Simulation summary

O on N's site at the threading screw (c-type) dislocation in AlN (space group P63mc) (Burgers vector [0001], line along [0001], lowest core structure found, one defect per 10.0 Å of line) was studied in r2SCAN, where its distance from O to its nearest atom (in the bulk, charge +1) equals 1.95 Å and its Löwdin charge of O (in the bulk, charge +1) equals -0.77 e.